Calculations on the (110) CuIrHfSc surface (#216) (11.4 Å film) with rev-vdW-DF2 (remark: doubtful: it includes the strain energy of another functional's geometry) yield an E_surf of 1.71 J/m2.